a bilayer of WSiGeN4 (N-Si-N-W-N-Ge-N from the bottom) in AbBcBbA BaAcAaB stacking, sites lettered from the bottom, anions in capitals; rev-vdW-DF2 (remark: not checked against measurements); vacuum-aligned VBM (upper-side vacuum): -5.713 eV; EC − E_vac,top: -4.623 eV